Computed values

[r²SCAN] Al9Mn2Ca [P6/mmm]: d_NN(Mn–Al) = 2.51 Å, nearest-neighbour spacing d(Ca–Ca) = 3.04 Å